When the second transition state in the aqueous cleavage of the Si-Si bond of SiF2-Si on an edge of a ten-atom cage cut from silicon and capped with H, as on a (100) face (a cluster model of silicon) by acid hydrolysis with H3O⁺ (3 further explicit waters, etchant at 1 mol/L, associative path; at this point: H transfer) is calculated with B3LYP-D4/C-PCM, the Si–Si distance to the leaving group is 2.354 angstrom and the imaginary frequency magnitude is 307 cm-1.

When the transition state in the aqueous cleavage of the Ge-H bond of GeH3-H by acid hydrolysis with H3O⁺ (3 further explicit waters, etchant at 1 mol/L, direct path with no adduct; at this point: Ge-O forms, Ge-H breaks and 2 H transfers) is calculated with ωB97M-V/SMD//B3LYP-D4, the Wiberg bond order (WBO) of the germanium–hydrogen bond to the leaving group is 0.40, the partial charge on the central Ge from IAO population analysis is 0.64 e, the net atomic charge of the leaving H from IAO population analysis is -0.15 e and the Ge-O Wiberg bond order (forming bond) is 0.26.

When B on Si's site next to Ti on Hf's site in HfSiO4 (I41/amd) (in its lowest form at each charge) is calculated with DD-r²SCAN (remark: not checked against measurements), the minimum principal component of the elastic dipole tensor, charge state -1, Fermi level at the valence band maximum (positive for expansion) is -18.2 eV, the elastic dipole P<sub>mid</sub> (intermediate eigenvalue, positive for outward expansion of the crystal), charge -1, E<sub>F</sub> = VBM is -17.5 eV and the largest principal elastic dipole component, q = -1, Fermi level referenced to and set at the VBM (positive sign for lattice dilation) is -17.2 eV.

When a surface Hf atom (bonded to 6 O, and to 2 F of the adsorbate; 1.6 Å below the adsorbate-free surface's top heavy atom) beside reacted F2 (split into 2 × F (on Hf)) on hydroxyl-covered m-HfO<sub>2</sub>(-111) with terminal OH at 2.3/nm², bridging OH at 2.3/nm² and H<sub>2</sub>O at 2.3/nm² (at a coverage of 0.76/nm²) is calculated with PBEsol ΔSCF on r²SCAN+rVV10 geometries (remark: its lab check passed, but had no case like this; other products may be lower; less sure for a transition metal in a compound), the Hf 4f7/2 binding energy shift relative to the substrate peak is 0.25 eV.